DFT-r2SCAN gives an In dopant on a Zn site next to a N dopant on an O site in zincite (zinc oxide) (charge 0, atom: Zn with 1 N at 1.93 Å and 3 O at 1.99 to 2.00 Å, 1.9 Å from the defect) a QTAIM atomic charge of Zn in the ground state of 1.21 e and a change in Zn Bader charge relative to the perfect crystal of -0.06 e.
DFT-r2SCAN predicts that Si on Ga's site next to a vacancy of Ga in InGaZnO4 (space group P2/m) (Ga and Zn ordered in rows, charge -2) has a mean Bader charge on 2 Zn atoms at 4.3 Å from the defect centre of 1.33 e and a Ga Bader charge (one atom, 4.9 Å from the defect center) of 1.93 e.